diamond cubic Si [Fd-3m], Pt on Si's site next to interstitial Li, charge -1, spin 1, about Cs symmetry | r2SCAN on HSE06 geometries (remark: the ground state is unsure; sensitive to the k-mesh) | N↑ − N↓ summed over all Li atoms 0.04 electrons | N↑ − N↓ summed over all Pt atoms 0.45 electrons | N↑ − N↓ summed over all Si atoms 1.52 electrons